Computed values

1. ordered Ge0.25Si0.75C in P3m1, uniaxially strained by +1.5% along [0001], zero transverse strain: GFN1-xTB (tight binding) conduction-band effective mass 0.61 m0
2. AlScO3 in R3m: TPSS conduction-band effective mass 2.33 m0
3. ordered MgSe0.25Te0.75 in I-42m: r2SCAN meta-GGA conduction-band effective mass 0.23 m0
4. ordered Sn0.5Ge0.5N in Ima2: DFT-LDA conduction-band effective mass 0.27 m0